Simulation summary

Formula  Symmetry  Case  Functional  Density of states within about 0.4 eV of the Fermi level [states/eV per atom]
Al2 Au8 Mg1  P-1  neutral V_Al, 33-site supercell  GGA-PBEsol  0.283
Ga2 In4 P3 Sb3  P1  neutral V_In (site 1 of 4), 36-site supercell  GGA-PBEsol  0.249
Mo2 N4 Ti1 V1  P-6m2  -  GGA-PBEsol  0.394
Ga1 Ru2 Sc4 Zn1  R-3m  Ag_Zn, site fraction 1/4  SG4  0.576
As5 La1  P2_1/m  Pb_As (5-fold site), site fraction 1/30  GGA-PBEsol  0.239
Nb1 Se5 Te3 W3  P1  S_Se (site 5 of 5), site fraction 1/10  r²SCAN  0.362
S1 Se4 Te1 Zr3  P3m1  neutral Se_Te, 36-site supercell  rVV10  0.184
Au3 In4  C2/m  neutral V_Au (next to 1 Au and 7 In), 28-site supercell  r2SCAN+SOC  0.381